Computed values

When C3H4O4(aq) ⇌ H⁺(aq) + C3H3O4⁻(aq) (ligand, in any protonation state: malonate) is calculated with r2SCAN-D4/SMD//B3LYP-D4 with 12 explicit outer waters (remark: the method's mean absolute error on like measurements is 2.0 log units; a structure keeps a stray imaginary mode), the acid dissociation constant (pKa) at 25 °C is 1.0. We ran DD-RSH-CAM on Hf on Ga's site in zinc-blende GaP (F-43m) (remark: this method missed its lab check on levels) and found that its 0–0 transition energy for hole capture starting from charge state 0 is 1.64 eV, its Franck–Condon relaxation energy on hole trapping by the 0 charge state is 0.15 eV, its mean phonon energy ħω for hole capture at q = 0 is 27 meV, its Huang–Rhys factor (lower bound) for hole capture in the 0 charge state is 5.4, its classical hole capture barrier from the configuration coordinate diagram (initial charge 0) is 3.79 eV and its luminescence peak if a centre of charge 0 captures a hole radiatively is 1.49 eV. We ran ωB97M-V//PBE0-D3(BJ) on the gas-phase reaction Cu(hfac)2 + H2O → Cu(OH)(hfac) + Hhfac (hfac: hexafluoroacetylacetonato) (remark: not checked against measurements) and found that its reaction enthalpy ΔHr at T = 298 K is 120.8 kJ/mol, its ΔrG (298 K, 1 bar) is 101 kJ/mol, its ΔrG (500 K, 1 bar) is 86 kJ/mol and its ΔrG (700 K, 1 bar) is 71 kJ/mol. We ran RPBE//rev-vdW-DF2 on BHCl2* → BCl2* + H* on Mo(111) (remark: further bonds break past the saddle) and found that its reaction barrier measured from the adsorbed reactant is 0.72 eV and its apparent activation barrier, referenced to the gas-phase reactant is -0.92 eV. When gaseous Y(NH2)2⁻ (anion of: diamidoyttrium) is calculated with ωB97M-V//ωB97X-D3(BJ), the spin multiplicity of the lowest electronic state is 1. We ran PBEsol on rescaled r2SCAN geometries (VASP) on Bi_Si at the (111) intrinsic stacking fault in cubic SiC (silicon carbide) (F-43m) (net charge +1 e) (remark: not checked against measurements; uncertain by about 0.01 eV from the potential step across the fault) and found that its dopant segregation energy at the site closest to the fault plane, taken from the side of the polar fault with the lower dopant energy, negative values meaning segregation is favored is 0.124 eV and its dopant segregation energy at the most favorable site near the fault, taken from the side of the polar fault with the lower dopant energy, negative values meaning segregation is favored is 0.067 eV. When gaseous Hf(NH2)4 (name: tetraamidohafnium) is calculated with ωB97M-V//ωB97X-D3(BJ), the N 2p character of the vertically ionized orbital is 94 %, the Hf 5d character of the vertically ionized orbital is 4 % and the root-mean-square (RMS) radius of the orbital from which the electron is removed in vertical ionization is 2.0 angstrom. When the gas-phase reaction Si2H6 + HF → SiH3F + SiH4 is calculated with r2SCAN-D4//PBE0-D3(BJ) (remark: not checked against measurements), the reaction enthalpy ΔHr at T = 298 K is -120.8 kJ/mol. When one Mg adatom on free-standing monolayer h-BN with a four-atom hole (one N and its three neighbours) whose 6 rim atoms are replaced by O is calculated with HSE06+rVV10 on r2SCAN+rVV10 geometries (remark: the same calculation in r2SCAN+rVV10 missed its lab check; the saddle is unconfirmed), the transition-state energy for penetration relative to the free atom is 0.79 eV and the energy of the penetration transition state referenced to the adatom on the pristine sheet is 0.95 eV. We ran r2SCAN with semicore states on a Zn atom (bonded to 4 O at 1.93 to 2.06 Å) in amorphous In-Ga-Zn oxide (In:Ga:Zn = 2:2:1) (defect-free, quenched sample 2) (remark: such values missed their lab check; a learned potential made the glass) and found that its C_Q (e²qQ/h) of ⁶⁷Zn is -12.8 MHz. When the reaction Ru(Me-amd)2(CO)2* + O* → Ru(Me-amd)(CO)2* + CH3NC(CH3)(O)NCH3* on Ru(10-15) (Me-amd: N,N'-dimethylacetamidinate) is calculated with harmonic transition-state theory on optB88-vdW//rev-vdW-DF2 (remark: the same calculation in rev-vdW-DF2 missed its lab check on barriers; a much lower path may exist; only an estimate, as no saddle converged; further bonds break past the saddle), the log10 k_fwd (s⁻¹ per site, unit coverages) at 200 °C is -12.2, the log10 k_fwd (s⁻¹ per site, unit coverages) at 300 °C is -7.5, the log10 k_fwd (s⁻¹ per site, unit coverages) at 400 °C is -4.3 and the log10 of the reverse rate coefficient in s⁻¹ per surface site at 300 °C, for unit coverages of the reacting species is -9.2. We ran harmonic transition-state theory on RPBE//rev-vdW-DF2 on the reaction Ti(CH3CH(CH3)O)4* + H* → Ti(CH3CH(CH3)O)3* + CH3CH(CH3)OH* on Al-terminated Al3Ti(110) (remark: the saddle is only one stage's, and another may be higher; DFT didn't follow the whole path) and found that its log10 k_fwd (s⁻¹ per site, unit coverages) at 200 °C is -3.3, its log10 k_fwd (s⁻¹ per site, unit coverages) at 300 °C is -0.3, its log10 k_fwd (s⁻¹ per site, unit coverages) at 400 °C is 1.9 and its log10 of the reverse rate coefficient in s⁻¹ per surface site at 300 °C, for unit coverages of the reacting species is -2.2. When a surface Ti vacancy on C49-TiSi2(130) with Si/Ti termination (most stable bulk-truncated termination) is calculated with RPBE (remark: not checked against measurements; its lowest form is Si vacancy plus Ti vacancy plus Si adatom; uses lower magnetic states in which it wasn't relaxed; this ideal face wouldn't be stable in equilibrium), the effective formation energy, measured from the perfectly stoichiometric bulk crystal at 300 °C is 0.20 eV. We ran harmonic transition-state theory on r2SCAN+rVV10//rev-vdW-DF2 on dissociation of adsorbed (CH3)3CNH into (CH3)3CN* and H* on Si-terminated TaSi2(10-12) (remark: the same calculation in rev-vdW-DF2 missed its lab check on barriers) and found that its base-10 logarithm of the forward reaction rate constant in s⁻¹ at 200 °C is 1.2, its base-10 logarithm of the forward reaction rate constant in s⁻¹ at 300 °C is 3.4, its base-10 logarithm of the forward reaction rate constant in s⁻¹ at 400 °C is 4.9 and its log10 of the reverse rate coefficient in s⁻¹ per surface site at 300 °C, for unit coverages of the reacting species is 3.1. We ran LC-ωPBE-D3(BJ)/SMD//B3LYP-D4 on HBr attack on an Al(OH)2(H2O)-OAl(OH)2(H2O) cluster representing Al2O3 with Al–O bond rupture in aqueous medium (reactants plus 3 explicit H2O, preformed etchant complex conc. 1 M, direct non-adduct route) (remark: this method missed its lab check; the metal has fewer neighbors than in many solids, so may react far more easily than its film; the metal may hold too few waters; ωB97M-V's barriers on metals are below measured ones; forms with a further bridge, which can be much lower, were left out) and found that its Gibbs free energy barrier at 25 °C (largest rise from the reactants or any preceding minimum) is 48.0 kJ/mol and its base-10 logarithm of the per-bond Eyring rate in s⁻¹ at 25 °C and a pre-associated etchant concentration of 1 mol L⁻¹ is 4.4. When an O atom (bonded to 2 In and 1 Zn; 3.02 Å from the defect) at an O vacancy holding one H (charge +1; as H on metal; the missing O was bonded to 1 In, 1 Ga and 2 Zn; nearest metals Zn at 2.0 Å, Zn at 2.0 Å, In at 2.5 Å, Ga at 2.9 Å and Ga at 3.2 Å) in amorphous In-Ga-Zn oxide (In:Ga:Zn = 3:1:2) is calculated with HSE06 on r2SCAN geometries (remark: such values missed their lab check; a learned potential made the glass), the ¹⁷O quadrupole coupling C_Q (eQV_zz/h) is 4.54 MHz.